Computed values

[HSE] Cd3Zn2Se2Te3 (space group R3m), (11-20) surface, 4.4 Å film: electron affinity χ = 3.2 eV
[HSE12] AgPb2ClBr4 (space group C2/m), (100) surface, 5.9 Å film: electron affinity χ = 3.4 eV